DFT results

compound & symmetry & case & theory & length of the shortest B–N bond at the defect center [angstrom] & total magnetic moment (spin contribution) [Bohr magnetons] \\
\hline
wurtzite aluminum nitride & P6₃mc, #186 & (Ca_Al–B_Al) defect complex, defect charge +1, C1 point symmetry & r2SCAN & 1.445 & 2 \\